Calculated properties

When the neutral zinc vacancy in magnesium cadmium zinc sulfide (MgCd2ZnS4) (space group P3m1) (periodic cell with 32 atoms) is calculated with PBE (remark: doubtful: the moment doesn't fit the electron count, so bands are partly filled on this k-mesh), the total spin magnetic moment of the cell is 0.603 μB and the maximum local spin moment is 0.184 μB.
We ran PBEsol+D3(BJ) on fcc Au(111) surface (film 7.1 angstroms in thickness) (remark: doubtful: it includes the strain energy of another functional's geometry) and found that its surface energy γ is 1.7 J/m². In experiments on Au (Fm-3m), the mean surface energy is 1.41 J/m² (at melting point, in vacuum, zero creep).
We ran vdW-DF-cx on a (110)-oriented surface of tin silicide (SnSi2) (space group I4/mmm) (film 11.8 angstroms in thickness) (remark: doubtful: the k-mesh, or the interpolation on it, may be too coarse) and found that its mean density of states in a window of roughly ±0.2 eV centred on EF is 0.421 states/eV per atom.
We ran PBEsol on a neutral Si vacancy (site 4 of 6) in Si2CGe (space group P3m1) (36-atom cell, from the pure elements) (remark: doubtful) and found that its formation energy is -1.3 eV.
We ran LAK on SnHfSrBaO6 (space group I-4) (remark: doubtful: it includes the strain energy of another functional's geometry) and found that its formation energy is -3.1 eV/atom.
We ran PBE+D3(BJ) on a 2D sheet of BiSb3Se3Te3 (space group Cm) (2-layer slab) (remark: doubtful) and found that its ionization potential (IP) is 5.2 eV.
We ran SCAN on a substitutional antimony impurity at the tin site (site 2 of 2) in lead tin telluride (PbSn4Te5) (space group I4/mmm) (25% Sb substitution) and found that its computed occupied-unoccupied gap is 0.000 eV.
We ran PBEsol on rock-salt MgSe(001) surface (film 16.3 angstroms in thickness) and found that its ionization potential (IP) is 5.3 eV.
When Br substituting for Se (site 3 of 3) in Ta2SSe3 (space group P3m1) (1 in 12) is calculated with BLYP, the mean density of states in a window of roughly ±0.4 eV centred on EF is 0.556 states/eV per atom.
We ran HSE06 on ordered Ge1.5Sn1.5N4 (space group Pm) and found that its computed largest gap near EF is 2.066 eV and its computed occupied-unoccupied gap is 2.066 eV.
We ran PBE on Ga2SbBi (space group R3m) and found that its a-axis lattice constant is 4.475 Å and its c-axis lattice parameter is 21.95 Å.
When SnPbSeTe(11-20) surface (space group R3m) (film 8.8 angstroms in thickness) is calculated with PBE, the electron affinity is 3.8 eV.
When cubic CsO4Cl(110) surface (space group F-43m) (film 5.7 angstroms in thickness) is calculated with PBE0@PBE (remark: doubtful: the cells may differ in a second way, such as a distortion that only some of them made, so their differences needn't come from the stated change), the electron affinity is 1.0 eV.
When a substitutional iron impurity at the silicon site in ordered Ge0.5Si0.5O2 (space group Cmmm) (1-in-4 replacement) is calculated with PBEsol, the total spin magnetic moment of the cell is 2 μB and the maximum local spin moment is 1.698 μB.
When the neutral gold vacancy in Au-Bi compound Au2Bi (space group Fd-3m) (supercell of 24 atoms, under bismuth-rich conditions) is calculated with PBEsol (remark: doubtful), the formation energy is 0.8 eV.
We ran PET-OMat-S (machine-learned potential) on SnGeSi10 (space group P1) and found that its V/N is 22 Å³/atom.